DFT results

When a C_Si center in β-trisilicon tetranitride (charge -3, spin 1/2, about C1 symmetry, nucleus: N with 3 Si at 1.66 to 1.89 Å, 2.51 Å from the atom with the most spin) is calculated with r2SCAN on HSE06 geometries (remark: this charge is never the stable one), the ¹⁴N quadrupole coupling constant e²qQ/h is -2.00 MHz and the net spin within the atom's Voronoi cell is 0.035 electrons.